First-principles data

reaction Si(OH)F2-OSi(OH)3 + HF + HCl (aq, Si-O cleavage, SiO2 cluster model), 3 further explicit waters, etchant at 1 mol/L, its parts already together, associative path
functional: ωB97M-V/C-PCM//B3LYP-D4
remark: this method missed its lab check; the change with temperature is unreliable
log10(k_Eyring/s⁻¹) per bond at 80 °C with 1 mol/L pre-associated etchant: 5.8

F⁻-mediated splitting of Ge(OH)3-OGe(OH)3 (GeO2 model cluster) at its Ge–O bond under aqueous conditions, 2 further explicit waters, etchant at 1 mol/L, associative path
functional: r2SCAN-D4/SMD//B3LYP-D4
remark: this method missed its lab check; the change with temperature is unreliable
log₁₀(k_TST/s⁻¹) per bond (80 °C, [etchant] = 1 M): 5.0

aqueous oxidation of the Si-H bond of SiH(CH3)2-H (a cluster model of hydrogen-rich SiC or SiCO) by H2O2, 3 further explicit waters, etchant at 1 mol/L, one-step oxidation
functional: LC-ωPBE-D3(BJ)/SMD//B3LYP-D4
remark: this method missed its lab check; the change with temperature is unreliable
log₁₀(k_TST/s⁻¹) per bond (80 °C, [etchant] = 1 M): -13.1

aqueous cleavage of the Si-Si bond of SiH(OH)-SiH2 in the ring SiH(OH)(SiH2)5 (a cluster model of amorphous silicon) by F⁻, 3 further explicit waters, etchant at 1 mol/L, associative path
functional: ωB97M-V/C-PCM//B3LYP-D4
remark: this method missed its lab check; the change with temperature is unreliable; rough, as its top isn't a saddle
log₁₀(k_TST/s⁻¹) per bond (80 °C, [etchant] = 1 M): 5.6

the aqueous oxidation of the Ge-Si bond of Ge(OH)-Si at a corner of a ten-atom cage cut from silicon and capped with H, as on a (111) face, with Si elsewhere (a cluster model of SiGe) by H2O2, 3 further explicit waters, etchant at 1 mol/L, multistep oxidation
functional: r2SCAN-D4/SMD//B3LYP-D4
remark: this method missed its lab check; the change with temperature is unreliable; ωB97M-V's barriers for Ge and SiGe are far above those from measured etch rates
log₁₀(k_TST/s⁻¹) per bond (80 °C, [etchant] = 1 M): 0.2

H3PO4-mediated Sc–N bond scission in the ScN model cluster ScCl2(H2O)-NHSc(OH)2(H2O) in water, 3 further explicit waters, etchant at 1 mol/L, a path on which the metal first binds the new group
functional: ωB97M-V/C-PCM//B3LYP-D4
remark: this method missed its lab check; the change with temperature is unreliable; rough, as its top isn't a saddle; the metal has fewer neighbors than in many solids, so may react far more easily than its film; the metal may hold too few waters; ωB97M-V's barriers on metals are below measured ones; forms with a further bridge, which can be much lower, were left out
log₁₀(k_TST/s⁻¹) per bond (80 °C, [etchant] = 1 M): 1.7
log₁₀(k_TST/s⁻¹) per bond (160 °C, [etchant] = 1 M): 3.7

the aqueous cleavage of the Si-O bond of Si(CH3)(OH)2-OSi(OH)3 (a cluster model of a low-k organosilicate) by H2PO4⁻, 3 further explicit waters, etchant at 1 mol/L, associative path
functional: LC-ωPBE-D3(BJ)/SMD//B3LYP-D4
remark: this method missed its lab check; the change with temperature is unreliable
log₁₀(k_TST/s⁻¹) per bond (80 °C, [etchant] = 1 M): 1.1
log₁₀(k_TST/s⁻¹) per bond (160 °C, [etchant] = 1 M): 1.1

aqueous-phase Si–O bond cleavage by H2O in a Si(CH3)2F-OSiH3 cluster model of low-k organosilicate glass, 3 further explicit waters, in pure water, associative path
functional: r2SCAN-D4/SMD//B3LYP-D4
remark: this method missed its lab check; the change with temperature is unreliable
log10(k_Eyring/s⁻¹) per bond at 80 °C in pure water: -1.4
log10(k_Eyring/s⁻¹) per bond at 160 °C in pure water: -0.3

HCl-mediated Al–As bond scission in the AlAs model cluster Al(OH)2(H2O)-AsH2 in water, 3 further explicit waters, etchant at 1 mol/L, its parts already together, direct path with no adduct
functional: PBE0-D3(BJ)/SMD//B3LYP-D4
remark: this method missed its lab check; the change with temperature is unreliable; the metal has fewer neighbors than in many solids, so may react far more easily than its film; the metal may hold too few waters; ωB97M-V's barriers on metals are below measured ones
log10(k_Eyring/s⁻¹) per bond at 80 °C with 1 mol/L pre-associated etchant: 6.1

NH3-aided aqueous reaction of water with the SiGe model cluster GeH3-SiH3 that breaks the Ge–Si bond, 3 further explicit waters, etchant at 1 mol/L, direct path with no adduct
functional: r2SCAN-D4/SMD//B3LYP-D4
remark: this method missed its lab check; the change with temperature is unreliable; rough, as its top isn't a saddle; ωB97M-V's barriers for Ge and SiGe are far above those from measured etch rates
log₁₀(k_TST/s⁻¹) per bond (80 °C, [etchant] = 1 M): -10.9

cleavage of the Ge–Ge bond in the Ge cluster model Ge(GeH3)(OH)2-GeH3 by aqueous OH⁻, no further explicit waters, etchant at 1 mol/L, associative path
functional: ωB97M-V/C-PCM//B3LYP-D4
remark: this method missed its lab check; the change with temperature is unreliable; with so few waters the barrier may be far off; ωB97M-V's barriers for Ge and SiGe are far above those from measured etch rates
log₁₀(k_TST/s⁻¹) per bond (80 °C, [etchant] = 1 M): 6.8

aqueous oxidation of the Si-H bond of Si(SiH3)(CH3)(OH)-H (a cluster model of silicon with carbon) by peracetic acid, 3 further explicit waters, etchant at 1 mol/L, multistep oxidation
functional: PBE0-D3(BJ)/SMD//B3LYP-D4
remark: this method missed its lab check
log₁₀(k_TST/s⁻¹) per bond (25 °C, [etchant] = 1 M): -4.2

aqueous-phase reaction of HF, with H3O⁺, on Si(OH)3-H that breaks its Si-H bond, 3 further explicit waters, etchant at 1 mol/L, its parts already together, associative path
functional: ωB97M-V/C-PCM//B3LYP-D4
remark: this method missed its lab check; the change with temperature is unreliable
log10(k_Eyring/s⁻¹) per bond at 80 °C with 1 mol/L pre-associated etchant: 0.1

the aqueous cleavage of the Ge-O bond of Ge(OGeH3)(OH)2-OGeH3 (a cluster model of GeO2) by H3PO4, 3 further explicit waters, etchant at 1 mol/L, associative path
functional: PBE0-D3(BJ)/SMD//B3LYP-D4
remark: this method missed its lab check; the change with temperature is unreliable
log₁₀(k_TST/s⁻¹) per bond (80 °C, [etchant] = 1 M): 6.5
log₁₀(k_TST/s⁻¹) per bond (160 °C, [etchant] = 1 M): 5.6

F⁻-mediated splitting of SiF3-N(CH3)SiH3 (SiCN model cluster) at its Si–N bond under aqueous conditions, 3 further explicit waters, etchant at 1 mol/L, associative path
functional: ωB97M-V/C-PCM//B3LYP-D4
remark: this method missed its lab check; the change with temperature is unreliable; ωB97M-V's Si-N barriers are far below those from measured etch rates
log₁₀(k_TST/s⁻¹) per bond (80 °C, [etchant] = 1 M): 5.6

H2O2-induced Hf–N bond breaking without O–O dissociation at an oxidized hafnium nitride surface in water (cluster model: Hf(OH)3-NHHf(OH)3), 3 further explicit waters, etchant at 1 mol/L, a path on which the metal first binds the new group
functional: PBE0-D3(BJ)/SMD//B3LYP-D4
remark: this method missed its lab check; the metal has fewer neighbors than in many solids, so may react far more easily than its film; the metal may hold too few waters; ωB97M-V's barriers on metals are below measured ones; forms with a further bridge, which can be much lower, were left out
log₁₀(k_TST/s⁻¹) per bond (25 °C, [etchant] = 1 M): 1.7

the aqueous cleavage of the Mo-O bond of MoO2(OH)-OMoO2OH (a cluster model of MoO3) by HF2⁻, 1 further explicit water, etchant at 1 mol/L, a path on which the metal first binds the new group
functional: PBE0-D3(BJ)/SMD//B3LYP-D4
remark: this method missed its lab check; the change with temperature is unreliable; the metal has fewer neighbors than in many solids, so may react far more easily than its film; the metal may hold too few waters; with so few waters the barrier may be far off; ωB97M-V's barriers on metals are below measured ones; forms with a further bridge, which can be much lower, were left out
log₁₀(k_TST/s⁻¹) per bond (80 °C, [etchant] = 1 M): 8.8

H3PO4-mediated Si–N bond breaking with H3O⁺ participation in the Si(NH2)F2-N(SiH3)2 cluster model of SiN_x in aqueous media, 3 further explicit waters, etchant at 1 mol/L, its parts already together, associative path
functional: LC-ωPBE-D3(BJ)/SMD//B3LYP-D4
remark: this method missed its lab check; the change with temperature is unreliable; probably overstates the barrier, as another protonated group would leave first; ωB97M-V's Si-N barriers are far below those from measured etch rates
log10(k_Eyring/s⁻¹) per bond at 80 °C with 1 mol/L pre-associated etchant: 7.0
log10(k_Eyring/s⁻¹) per bond at 160 °C with 1 mol/L pre-associated etchant: 8.2

Ga–P bond oxidation in Ga(OH)2(H2O)-PH2 (GaP cluster model) by aqueous H2O2, 2 further explicit waters, etchant at 1 mol/L, multistep oxidation
functional: r2SCAN-D4/SMD//B3LYP-D4
remark: this method missed its lab check; the change with temperature is unreliable; the metal has fewer neighbors than in many solids, so may react far more easily than its film; the metal may hold too few waters; ωB97M-V's barriers on metals are below measured ones
log₁₀(k_TST/s⁻¹) per bond (80 °C, [etchant] = 1 M): 4.5

the aqueous oxidation of the Si-H bond of Si(GeH3)3-H (a cluster model of SiGe) by peracetic acid with HF, 3 further explicit waters, etchant at 1 mol/L, its parts already together, one-step oxidation
functional: PBE0-D3(BJ)/SMD//B3LYP-D4
remark: this method missed its lab check; the change with temperature is unreliable; another saddle is lower in this method
log10(k_Eyring/s⁻¹) per bond at 80 °C with 1 mol/L pre-associated etchant: -6.0

reaction of the NH2O⁻ anion with Ge(OH)3–SiH3 (model compound for SiGe) that cleaves the Ge–Si linkage in water, 3 further explicit waters, etchant at 1 mol/L, associative path
functional: ωB97M-V/C-PCM//B3LYP-D4
remark: this method missed its lab check; the change with temperature is unreliable; B3LYP-D4 and ωB97M-V disagree, so the saddle may be misplaced; ωB97M-V's barriers for Ge and SiGe are far above those from measured etch rates
log₁₀(k_TST/s⁻¹) per bond (80 °C, [etchant] = 1 M): -1.4

the aqueous oxidation of the Si-Si bond of SiH3-SiH3 (a cluster model of silicon) by H2O2, no further explicit waters, etchant at 1 mol/L, one-step oxidation
functional: DLPNO-CCSD(T)/CBS//B3LYP-D4 plus ωB97M-V/SMD solvation
remark: this method missed its lab check; the change with temperature is unreliable; another saddle is lower in this method
log₁₀(k_TST/s⁻¹) per bond (80 °C, [etchant] = 1 M): -13.4

aqueous cleavage of the Si-O bond of Si(OH)3-OAs(OH)2 (a cluster model of arsenic-doped oxide) by HF2⁻ with NH4⁺, 3 further explicit waters, etchant at 1 mol/L, its parts already together, associative path
functional: ωB97M-V/C-PCM//B3LYP-D4
remark: this method missed its lab check; the change with temperature is unreliable
log10(k_Eyring/s⁻¹) per bond at 80 °C with 1 mol/L pre-associated etchant: 4.3

aqueous cleavage of the Si-O bond of the silicon oxynitride cluster model Si(NH2)(OH)2-OSiH3 by HF2⁻ with NH4⁺, 3 further explicit waters, etchant at 1 mol/L, its parts already together, associative path
functional: LC-ωPBE-D3(BJ)/SMD//B3LYP-D4
remark: this method missed its lab check; the change with temperature is unreliable; probably overstates the barrier, as another protonated group would leave first; a lower path may exist
log10(k_Eyring/s⁻¹) per bond at 80 °C with 1 mol/L pre-associated etchant: 3.6

reaction in which OH⁻ cleaves the Sn–N bond of SnF3-NHSn(OH)3, a model fragment of an oxidised tin nitride surface, in an aqueous medium, 3 further explicit waters, etchant at 1 mol/L, hydrolysis
functional: ωB97M-V/C-PCM//B3LYP-D4
remark: this method missed its lab check; the change with temperature is unreliable; rough, as its top isn't a saddle; the metal has fewer neighbors than in many solids, so may react far more easily than its film; the metal may hold too few waters; ωB97M-V's barriers on metals are below measured ones; forms with a further bridge, which can be much lower, were left out
log₁₀(k_TST/s⁻¹) per bond (80 °C, [etchant] = 1 M): -0.7

splitting of the silicon model compound Si(OH)3-SiH(SiH3)2 at the Si-Si bond by the F⁻ anion in water, 3 further explicit waters, etchant at 1 mol/L, associative path
functional: LC-ωPBE-D3(BJ)/SMD//B3LYP-D4
remark: this method missed its lab check; the change with temperature is unreliable
log₁₀(k_TST/s⁻¹) per bond (80 °C, [etchant] = 1 M): 3.5

the aqueous cleavage of the Ga-N bond of Ga(OH)F(H2O)-NHGa(OH)2(H2O) (a cluster model of GaN) by HF, 3 further explicit waters, etchant at 1 mol/L, a path on which the metal first binds the new group
functional: r2SCAN-D4/SMD//B3LYP-D4
remark: this method missed its lab check; the change with temperature is unreliable; the metal has fewer neighbors than in many solids, so may react far more easily than its film; the metal may hold too few waters; ωB97M-V's barriers on metals are below measured ones; forms with a further bridge, which can be much lower, were left out
log₁₀(k_TST/s⁻¹) per bond (80 °C, [etchant] = 1 M): 3.1

the aqueous cleavage of the Sc-N bond of ScCl2(H2O)-NHSc(OH)2(H2O) (a cluster model of ScN) by H2O2 (keeping its O-O bond), 3 further explicit waters, etchant at 1 mol/L, a path on which the metal first binds the new group
functional: r2SCAN-D4/SMD//B3LYP-D4
remark: this method missed its lab check; the change with temperature is unreliable; rough, as its top isn't a saddle; the metal has fewer neighbors than in many solids, so may react far more easily than its film; the metal may hold too few waters; ωB97M-V's barriers on metals are below measured ones; forms with a further bridge, which can be much lower, were left out
log₁₀(k_TST/s⁻¹) per bond (80 °C, [etchant] = 1 M): 5.0

the aqueous cleavage of the Zr-O bond of ZrF3-OSi(OH)3 (a cluster model of a silicate of Zr) by HF, 3 further explicit waters, etchant at 1 mol/L, a path on which the metal first binds the new group
functional: PBE0-D3(BJ)/SMD//B3LYP-D4
remark: this method missed its lab check; the change with temperature is unreliable; the metal has fewer neighbors than in many solids, so may react far more easily than its film; the metal may hold too few waters; ωB97M-V's barriers on metals are below measured ones; forms with a further bridge, which can be much lower, were left out
log₁₀(k_TST/s⁻¹) per bond (80 °C, [etchant] = 1 M): 7.5

H3PO4-mediated Si–N bond breaking with H3O⁺ participation in the Si(NHSiH3)F2-NHSiH3 cluster model of SiN_x in aqueous media, 3 further explicit waters, etchant at 1 mol/L, its parts already together, associative path
functional: LC-ωPBE-D3(BJ)/SMD//B3LYP-D4
remark: this method missed its lab check; the change with temperature is unreliable; ωB97M-V's Si-N barriers are far below those from measured etch rates
log10(k_Eyring/s⁻¹) per bond at 80 °C with 1 mol/L pre-associated etchant: 3.8
log10(k_Eyring/s⁻¹) per bond at 160 °C with 1 mol/L pre-associated etchant: 3.7

acid hydrolysis of the Si-C bond of SiF3-C6H5 by H3O⁺ in water (cluster model of an as-deposited or plasma-treated low-k film), 3 further explicit waters, etchant at 1 mol/L, associative path
functional: ωB97M-V/C-PCM//B3LYP-D4
remark: this method missed its lab check; the change with temperature is unreliable; probably too high, as the hydronium must stay beside the bond
log₁₀(k_TST/s⁻¹) per bond (80 °C, [etchant] = 1 M): -12.4
log₁₀(k_TST/s⁻¹) per bond (160 °C, [etchant] = 1 M): -9.7

aqueous OH⁻ attack breaking the Si-O bond of Si(OSiH3)2(OH)-OH (SiO2 cluster model), 3 further explicit waters, etchant at 1 mol/L, associative path
functional: PBE0-D3(BJ)/SMD//B3LYP-D4
remark: this method missed its lab check; the change with temperature is unreliable
log₁₀(k_TST/s⁻¹) per bond (80 °C, [etchant] = 1 M): 3.2